Computed values

thermal ALD of Pt on Pt(111) using Pt(CH2CHCH2)2 and H2O (doses: 10 Pa for 2 s then 100 Pa for 10 s, with 5 s purges) was studied in a mean-field microkinetic model on RPBE//rev-vdW-DF2 (worse than guessing on published processes) (remark: this model missed its lab check; the precursor already loosens a ligand as it lands; the model has no sink for the precursor's carbon, so any that stays limits growth; unlimited, CVD-like growth from an endless supply of gas, with solid C favoured), where its net areal density of Pt atoms added per cycle at 200 °C equals 0.28 atoms/nm², its net areal density of Pt atoms added per cycle at 300 °C equals 5.4 atoms/nm² and its net areal density of Pt atoms added per cycle at 400 °C equals 5.3 atoms/nm².
Within HSE06 on r2SCAN+rVV10 geometries, tetragonal (P42/nmc) ZrO2 with Mg on 6.25% of the cation sites and Mo on 6.25% of the cation sites (stress-free, one quasi-random Zr28Mg2Mo2O64 cell) (remark: not checked against measurements) is found to have a HOMO offset relative to the polar orthorhombic Pca2_1 phase, with levels aligned at the anions of -0.13 eV and a conduction band minimum relative to that of the polar Pca21 phase (aligned at the anions) of 0.18 eV.
Within RPBE at r2SCAN's lattice, a N–H defect pair (N_O–H_i) in θ-alumina in C2/m, no. 12 (charge 0, at a 3-fold site of O, Cs symmetry) is found to have a H-N bond distance at the defect site of 1.016 angstrom and a H...O separation between the hydrogen of the defect and the closest acceptor it points towards of 2.184 angstrom.
Within optB88-vdW on rev-vdW-DF2 geometries, an ordered monolayer of the silanetriol C10H7F17O3Si (O-H* + R-Si(OH)3 → O-Si(OH)2R* + H2O, R = 1H,1H,2H,2H-perfluorodecyl) on α-quartz SiO2(10-10) with 7.6 vicinal silanols per nm² (2.55 molecules per nm², 2 per cell) (remark: not checked against measurements; the silanes aren't cross-linked) is found to have a monolayer formation energy per molecule from the uncoated substrate and the vapor (negative values favorable) of -1.60 eV.